Simulation summary

- hydroxylated hexagonal La2O3(0001) (10.0 OH/nm²), reaction MoCl5 → MoCl4* + Cl* at a full inhibitor layer of aniline (bound by aniline + OH* → C6H6N* + H2O; 3.3 per nm²), cell footprint 1.20 nm²: r2SCAN+rVV10 (remark: an unconfirmed saddle; other bonds change too; the inhibitors move aside, over an unknown barrier; the slab has a lower form; the surface has many forms, and lower ones may exist) q_Bader of the reacting La atom at the transition state 2.11 e, q_Bader of the reacting O atom at the transition state -1.31 e, q_Bader of the reacting Mo atom at the transition state 1.87 e, q_Bader of the reacting Cl atom at the transition state -0.64 e